We ran r²SCAN on polar orthorhombic (Pca21) ZrO2 with Y on 6.25% of the cation sites, Ce on 3.12% of the cation sites and compensating vacancies on 1.56% of the O sites (stress-free, one quasi-random Zr29Y2CeO63 cell, uniform polarization reversal with oxygen crossing the cation planes, through Pbcm) (remark: the same calculation in r2SCAN+rVV10 missed its lab check; real films switch at far lower fields) and found that its intrinsic coercive field from the maximum slope of the switching path, forward is 14.3 MV/cm and its intrinsic Ec from the steepest slope of the path (backward) is 17.2 MV/cm.